Computed values

Co in P63/mmc, no. 194, close-packed step edges (alternating A/B) on the (0001) face, average of the two alternating single-layer steps on the unreconstructed stepped (0 1 -1 10) surface with 10.6 Å wide terraces
functional: LDA on rescaled PBEsol geometries
remark: such dipoles came out smaller than the few measured ones
step dipole per period along the edge (positive values lower the work function): 0.176 D